Simulation summary

Compound  Symmetry  System  Functional  Remark  Density of states within about 0.4 eV of the Fermi energy [states/eV per atom]
Y3NiIn5  No. 157  -  DFT-PBEsol  -  0.397
Nb12InSb3  No. 47  neutral antisite indium on the niobium sublattice (site 5 of 5), calculated in a cell of 32 atoms  DFT-r2SCAN  doubtful: the average over energy may be far from the value at the Fermi level itself, and can even change the other way  0.705
Pd6CuGa  No. 123  -  DFT-r2SCAN  -  0.840
Nb3ZnIn2  No. 123  -  DFT-r2SCAN  -  0.434